DFT results

[r²SCAN] SbB₃O₆ in C2: density = 3.76 g/cm³, energy above competing phases = -23 meV/atom, cohesive energy = 6.06 eV/atom
[r²SCAN] (10-10) Li₂Sc₃Pt₃ surface in P6₃/mcm: surface energy = 1.18 J/m2
[r2SCAN+D4] UBr₃F in C2/m (remark: the magnetic order is undecided): net moment = 0.40 μB/atom
[r²SCAN] MgHf₃ in Pm-3m: volume = 21.6 Å³/atom
[r²SCAN] (0001) LaMgCu₂ surface in P6₃/mmc: surface energy = 0.94 J/m2
[rev-vdW-DF2] Ca2N in R-3m: energy of formation = -0.90 eV/atom
[r2SCAN+rVV10] Li3PS4 in I-42m: net moment = 0.00 μB/atom
[r²SCAN] FeGa in P4/mmm: density = 8.10 g/cm³, energy above competing phases = 17 meV/atom, cohesive energy = 3.85 eV/atom, states at Fermi level = 0.21 per eV per atom
[PBEsol] La₂N in R-3m: volume = 25.3 Å³/atom
[r²SCAN] LiNi₉O₁₀ in P-1: energy of formation = -1.24 eV/atom
[r²SCAN] (0 1 0) MgTi₂N₃ surface in Pnma, slab: large: adsorption energy of O by r2SCAN = 0.068 eV
[an optimally tuned hybrid (PBE-based)] sulvanite Cu₃VS₄ in P-43m: tuned share of exact exchange at short range = 21.2 %, spread of the Wannier function that it's tuned on = 0.69 Å²
[LDA] Ta3Te2 in I4/mmm: net moment = 0.00 μB/atom
[r²SCAN] FeRh₆B₃ in Cm: volume = 11.4 Å³/atom
[r2SCAN, harmonic] Sc2Mo3O12 in Pbcn: lowest optical phonon at Γ (negative if imaginary) by r2SCAN = 26 cm⁻¹, highest phonon at Γ without the LO shift by r2SCAN = 1007 cm⁻¹, lowest phonon among the waves that double the cell (negative if imaginary) by r2SCAN = 18 cm⁻¹, most imaginary phonon (negative, or 0 if there is none) by r2SCAN = 0 cm⁻¹, top of the phonon spectrum by r2SCAN = 1008 cm⁻¹, mean phonon frequency by r2SCAN = 385 cm⁻¹
[r²SCAN] TaMoC in C2/m, sulfur at an interstitial site: volume that one added S atom takes up = 14.2 Å³, change of the cell's net moment with one S atom added = 0.00 μB